{"formula": "amorphous ternary oxide containing gallium and zinc in a mole ratio of 1 to 2", "case": "O atom (of a hydroxyl; neighbours Zn at 2.06 Å (which has 4 O), Zn at 2.21 Å (4 O), Zn at 2.30 Å (5 O); H at 0.973 Å; 0.97 Å from the defect) at interstitial H (charge +1; as a hydroxyl; nearest metals Zn at 2.5 Å, Zn at 2.5 Å, Zn at 2.7 Å, Zn at 2.9 Å and Zn at 3.2 Å)", "xc": "DFT-r2SCAN", "remark": "such values missed their lab check; a learned potential made the glass; includes a lasting rearrangement of the glass", "¹⁷O quadrupolar coupling constant C_Q [MHz]": -6.14, "ηQ": 0.43}
{"formula": "(0001)-oriented wurtzite-phase ZnO, surface-hydroxylated to 5.6 bridging OH groups/nm²", "case": "Zn atom (in C2H5O3Zn; bonded to O, and to 2 O of the surface) of the adsorbed product of the step O-ZnEt* + O3 → O-Zn(OOOEt)* (earlier: ZnEt2 binds at O-H and loses Et as C2H6), θ = 0.92 nm⁻²", "xc": "r²SCAN ΔSCF on r²SCAN+rVV10 geometries", "remark": "its lab check passed, but had no case like this; the slab has an unscreened polarization field; the product may have lower forms", "final-state component of the Zn 2p3/2 CLS (referenced to the substrate line) [eV]": 0.13}
{"formula": "interstitial O₂ in amorphous In-Zn-O (In:Zn = 1:2)", "case": "at a site beside a void where it rests at charge 0 as a triplet O2 molecule, with O bonded to In at 2.52 Å, In at 2.55 Å, and O bonded to Zn at 2.49 Å, Fermi level at the conduction band minimum, against O2 gas", "xc": "HISS", "remark": "a learned potential made the glass; not checked against measurements, and a related check on crystals missed; without dispersion; one site in one model; includes a lasting rearrangement of the glass", "formation energy at charge -2 [eV]": -0.96}
{"formula": "amorphous InGaZnO4 of low density (5.24 g/cm³)", "case": "Ga atom (bonded to 4 O; 3.85 Å from the defect) at an O vacancy (charge +2; the missing O was bonded to 2 In and 2 Zn; nearest metals Zn at 2.3 Å, In at 2.5 Å, Zn at 3.1 Å, Ga at 3.3 Å and In at 3.3 Å)", "xc": "LAK on r²SCAN geometries", "remark": "such values missed their lab check; a learned potential made the glass", "NQCC C_Q for Ga-71 [MHz]": 15.7}
{"formula": "reactant complex of the gas-phase abstraction Ru(chd)(CO)3 + H → Ru(cyclo[CH2CHCHCHCHCH])(CO)3 + H2", "case": "doublet; chd: 1,3-cyclohexadiene", "xc": "PBE0-D3(BJ)//ωB97X-D3(BJ)", "remark": "not checked against measurements", "ΔH(298 K) relative to separated reactants [kJ/mol]": -87.2}
{"formula": "gas-phase ligand exchange Sn(N(CH3)2)4 + AlH3 → SnH(N(CH3)2)3 + AlH2(N(CH3)2)", "xc": "ωB97M-V//ωB97X-D3(BJ)", "remark": "not checked against measurements", "enthalpy of reaction at 298 K [kJ/mol]": -95.3, "reaction free energy ΔG at 100 °C and 1 bar [kJ/mol]": -108.3, "reaction free energy ΔG at 200 °C and 1 bar [kJ/mol]": -112.6, "reaction free energy ΔG at 300 °C and 1 bar [kJ/mol]": -117.1, "reaction free energy ΔG at 400 °C and 1 bar [kJ/mol]": -121.6}
{"formula": "monoclinic (P21/c) Hf0.5Zr0.5O2 with Sc on 6.25% of the cation sites and compensating vacancies on 1.56% of the O sites", "case": "clamped to the polar phase's (111) plane at +2% biaxial strain, in its own lowest orientation, one quasi-random Hf15Zr15Sc2O63 cell", "xc": "r²SCAN+rVV10", "mean Bader charge on Sc atoms [e]": 2.11, "mean Bader charge on Hf atoms [e]": 2.72, "mean Bader charge on Zr atoms [e]": 2.68, "mean Bader charge on O atoms [e]": -1.35}
{"formula": "aqueous conversion of [Cu(NH3)(H2O)2]⁺ (distorted T-shaped, singlet) to [Cu(NH3)(H2O)3]⁺ (tetrahedral, singlet)", "case": "reaction balanced with liquid water", "xc": "PBE0-D3(BJ)/SMD//B3LYP-D4 with no outer waters", "remark": "not checked against measurements", "standard free energy change ΔG° at 25 °C [kJ/mol]": 12.8}